WPtAu in P4/nmm was studied in PBEsol, where its lowest optical phonon at the zone centre (negative if imaginary) equals 40.85 cm⁻¹.